a shorted capacitor of polar (Pca21) ZrO2 (111) between Ru(0001) electrodes, 6 cation planes thick, hcp Ru strained to fit the film, abrupt single-domain model, polarization counted from cubic fluorite, with 1/2 O removed and 1/2 N added for each outermost cation at its top interface, polarized toward the top interface by LDA on r2SCAN+rVV10 geometries (remark: the same calculation in HSE06 missed its lab check) → electron barrier Φ$_{e}$ at the interface with negative bound polarization charge 1.30 eV, electron barrier Φ$_{e}$ at the interface with positive bound polarization charge 1.19 eV, hole Schottky barrier height with polarization pointing away from the interface 2.48 eV, hole barrier Φ$_{h}$ at the interface with positive bound polarization charge 2.59 eV
2×1-reconstructed (100) face of silicon with each row consisting of identically oriented NH$_{2}$–Si–Si–H dimers, band of the skeletal bend at N bonded to two C and Hf (mixed with the skeletal bend at Hf bonded to five N; 3 modes per cell) at the reacting site after the step N-H* + Hf(NEtMe)4 → N-Hf(NEtMe)3* + HNEtMe, 1.2 nm² cell by DFT-PBEsol (remark: not checked against measurements; the product may have lower forms) → infrared intensity per cell for polarization perpendicular to the surface 14 km/mol